Simulation summary

With r2SCAN+rVV10, we obtain for a single Au adatom on monolayer h-BN under 3% of biaxial tension a nearest B neighbor distance in the transition-state geometry of the most favorable hop of 2.40 Å, an adatom height at the transition state of the easiest hop, relative to the clean surface's outermost atom of 2.47 Å, a Bader charge at the transition state of the lowest-barrier hop of -0.06 e and an unsigned Hirshfeld spin moment of the adatom in the transition state for the easiest hop of 0.79 μB.